Simulation summary

NbW4TiC6 (P-6m2, #187) was studied in AM05, where its formation energy equals -0.21 eV per atom. Within PBEsol+D3(BJ), BeZnSe2 (I-42d, #122) (remark: doubtful: it includes the strain energy of another functional's geometry) is found to have a formation energy of -0.67 eV per atom. Mg3Zn3HfO8 (C2/m, #12) was studied in r2SCAN, where its formation energy equals -2.44 eV per atom. Lu3Ni2O6 (I4/mmm, #139) was studied in HSE06 (remark: doubtful: it includes the strain energy of another functional's geometry), where its formation energy equals -2.64 eV per atom. Ge3SSeTe4 (P3m1, #156) was studied in HSE06 (remark: doubtful: it includes the strain energy of another functional's geometry), where its formation energy equals 0.14 eV per atom. LaAu2ZnGa2 (P-3m1, #164) was studied in HSE06, where its formation energy equals -0.58 eV per atom. Within r2SCAN, ZrPtGe (P6_3mc, #186) is found to have a formation energy of -1.04 eV per atom. Within PBEsol, LuRuIrGa2 (I-4m2) is found to have a formation energy of -0.48 eV per atom. MgCdZn2Se4 (Amm2, #38) was studied in MACE-MPA-0 (machine-learned potential), where its formation energy equals -0.82 eV per atom. LaYAgMg (P4mm, #99) was studied in SCAN+rVV10, where its formation energy equals -0.24 eV per atom. AgCuHgSiSe4 (I-4, #82) was studied in LDA (remark: doubtful: it includes the strain energy of another functional's geometry), where its formation energy equals -0.19 eV per atom. Within PBEsol, CdSc3N (Pm-3m, #221) is found to have a formation energy of -1.08 eV per atom. SrBiSbSnO6 (R3, #146) was studied in LDA (remark: doubtful: it includes the strain energy of another functional's geometry), where its formation energy equals -2.00 eV per atom. Within LDA, LaInSi2 (P-3m1, #164) is found to have a formation energy of -0.43 eV per atom. Al4AsN3 (P3m1, #156) was studied in LDA, where its formation energy equals -1.30 eV per atom. Rb2PtO2 (Immm) was studied in r2SCAN, where its formation energy equals -1.15 eV per atom. Within PBEsol, BaSrHf3O8 (Cm, #8) is found to have a formation energy of -3.38 eV per atom. ordered Sn0.8Ge0.1Si0.1 (I-4, #82) was studied in HSE06, where its formation energy equals 0.05 eV per atom. InGa2AlAs4 (I-42m, #121) was studied in r2SCAN, where its formation energy equals -0.47 eV per atom. Within optB86b-vdW, Y3NiZn2Al3 (P-62m, #189) (remark: doubtful: it includes the strain energy of another functional's geometry) is found to have a formation energy of -0.57 eV per atom. SrCaSc2P2O2 (Pm, #6) was studied in PBEsol, where its formation energy equals -2.12 eV per atom. Within PBEsol, CaNi4AsP2 (P4/mmm) is found to have a formation energy of -0.68 eV per atom. Within PBEsol, ordered Mo0.5W0.5S3 (C2/m, #12) is found to have a formation energy of -0.35 eV per atom. Within HSE06, Ba2SnGeO6 (P21) is found to have a formation energy of -2.23 eV per atom.